Calculated properties

| Crystal | Space group | Case | Functional | Result |
|---|---|---|---|---|
| MoSe3TeW | #156 | neutral Se monovacancy (site 6 of 6), 36-atom cell, from the pure elements | SevenNet-l3i5+D3(BJ) (machine-learned potential) | formation energy 3.00 eV |
| SiS2 | - | sheet | DFT (PBEsol) | ionization potential 6.61 eV |
| W4Se5Te3 | Pm | neutral Te vacancy (site 2 of 3), 24-atom cell, from the pure elements | rev-vdW-DF2 | formation energy 2.62 eV |
| As2Br3Mg6P | #155 | - | DFT (PBEsol) | hole mass (harmonic mean over directions) 0.494 m_e; shear modulus (Hill average) 13.05 GPa; Young's modulus (Hill average) 35.62 GPa; highest zone-centre vibration of the computed cell 293.2 cm⁻¹; energy of mixing from Mg2PBr and Mg2AsBr in the P-6m2 structure -1.039 meV/atom; Poisson's ratio (Hill average) 0.364 |